monoclinic BiSSbTe$_{2}$ (space group Cm); HSE06@PBE; calculated smallest valence-to-conduction band gap at the same k-point 0.598 eV
WHfO4 (space group Cmmm); PET-OMat-S (machine-learned potential) (remark: doubtful: it relaxed to a cell whose proportions differ from the given one's by over 8%; without LO-TO splitting); highest Γ-point phonon frequency 737 1/cm
monoclinic ordered AlAs$_{0.875}$Sb$_{0.125}$ (space group Pm), -1% biaxial strain in the (001) plane; GFN1-xTB (tight binding); strain energy E$_{s}$ 1.303 meV per atom; average of the two in-plane principal stresses (tension taken as positive) -0.972 GPa
tetragonal palladium(II) selenide (PdSe) (space group P4$_{2}$/m), -2.4% uniaxial strain along [110]; PBEsol; unit-cell parameter c 6.961 Å; calculated density 7.942 g/cm3; mean nearest-neighbour (NN) spacing 2.431 Å; shortest Se–X distance (X in the first shell) 2.417 Å; maximum distance from Se to its first-shell neighbors 2.452 Å; mean ε$_{trans}$ 0.943 % [experimental value: unstrained PdSe (B34, P42/m): a = 6.73, c = 6.91 Å; unstrained PdSe (P42/m): density 7.8 g/cm³]
tetragonal ordered Na$_{0.5}$Li$_{0.5}$H (space group P4/mmm), -2% biaxial strain in the (001) plane; PBEsol; length of lattice vector a 3.094 Å; unit-cell parameter c 4.486 Å; calculated density 1.236 g/cm3; mean nearest-neighbour (NN) spacing 2.188 Å; shortest H–X distance (X in the first shell) 2.188 Å; maximum distance from H to its first-shell neighbors 2.243 Å
orthorhombic Fe$_{10}$GdV$_{2}$ (space group Immm); PBE+U; volume 13.0 Å³/atom
monoclinic ordered WSe$_{1.5}$S$_{0.5}$ (space group Cm), +3% biaxial strain in the (100) plane, other dimensions held; PBE+D3(BJ); calculated band-gap energy 0.72 eV
trigonal Ge$_{2}$Ni$_{3}$Pt$_{2}$Si$_{3}$ (space group P3m1); r2SCAN; electronic DOS in a window of about ±0.2 eV centered on the Fermi energy 0.431 states/eV per atom
tetragonal AlTa (space group P4/mmm), -1% uniaxial strain along [001]; PET-OMat-S (machine-learned potential) (remark: without LO-TO splitting); highest Γ-point phonon frequency 301 1/cm
Pb2Ge5C (space group P3m1); PBEsol; calculated band-gap energy 0.00 eV
orthorhombic ClCuInP (space group I2$_{1}$2$_{1}$2$_{1}$), +1% biaxial strain in the (001) plane; MACE-MPA-0 (machine-learned potential) (remark: doubtful: it relaxed to a cell whose proportions differ from the given one's by over 8%); strain energy E$_{s}$ -2.587 meV per atom; average of the two in-plane principal stresses (tension taken as positive) 0.679 GPa
Fe6PtMn (space group P4/mmm); PET-OMat-S (machine-learned potential); incompressibility 156 GPa